First-principles data

## atomic O adsorbed on α-cristobalite SiO2(101) with 4.9 Cl per nm², surface coverage 0.61 /nm²
rev-vdW-DF2//r²SCAN+rVV10 results
remark: not checked against measurements; at best metastable, as a reacted form is lower in r2SCAN+rVV10; a bond of the surface opens
adsorbate binding energy Eb (more negative = stronger binding): -1.28 eV
E_ads (vs. ½ O2): 1.80 eV

## ethanol adsorbed on clean Rh(111), associative (non-dissociative) adsorption at 1.01 nm⁻²
rev-vdW-DF2 results
remark: the same calculation in r2SCAN+rVV10 missed its lab check
adsorbate binding energy Eb (more negative = stronger binding): -0.75 eV

## NH3 adsorbed on fluorinated anatase TiO2(001), with 4.7 terminal F per nm², coverage 0.78 per nm², intact
rev-vdW-DF2//r²SCAN+rVV10 results
remark: not checked against measurements; the real surface's reconstruction is left out
adsorbate binding energy Eb (more negative = stronger binding): -1.15 eV

## (3-aminopropyl)triethoxysilane adsorbed on Si(100)-(2×1), with one Cl on each dimer atom, associative (non-dissociative) adsorption at 0.42 nm⁻²
ωB97M-V//r²SCAN+rVV10 results
remark: not checked against measurements
adsorbate binding energy Eb (more negative = stronger binding): -1.10 eV

## hexafluorobutadiene adsorbed on bare bixbyite In2O3(111), associative (non-dissociative) adsorption at 0.56 nm⁻²
rev-vdW-DF2//r²SCAN+rVV10 results
remark: not checked against measurements; electrons probably enter the slab's conduction band, so it's sensitive to the cell and method; a lower structure may have been missed; a bond of the surface opens
adsorbate binding energy Eb (more negative = stronger binding): -3.07 eV

## ZnEt2 adsorbed on hydroxylated bixbyite Y2O3(111), with 3.1 bridging OH per nm², coverage 0.52 per nm², intact
ωB97M-V//r²SCAN+rVV10 results
remark: not checked against measurements
adsorbate binding energy Eb (more negative = stronger binding): -1.44 eV

## Mo(N(CH3)2)4 adsorbed on Mo(110) precovered with 11.4 Si per nm², supercell area of 1.75 nm²
r²SCAN+rVV10//rev-vdW-DF2 results
remark: the same calculation in rev-vdW-DF2 missed its lab check on clean surfaces; includes a transfer of charge that depends on the cell, and is probably overstated
adsorption energy ΔE_ads (exothermic negative): -1.72 eV

## SiCl3F adsorbate on NiSi2(111), Si-terminated
rev-vdW-DF2 results
remark: this method missed its lab check
adsorption energy ΔE_ads (exothermic negative): -0.39 eV
ΔEf [HF(g)/SiH4(g)/HCl(g)/H2(g) reference]: -4.03 eV